| compound | space group | functional | ΔHf [eV/atom] |
|---|---|---|---|
| ScPt2Ag | P4/mmm | PET-OMAD-S (machine-learned potential) | -0.72 |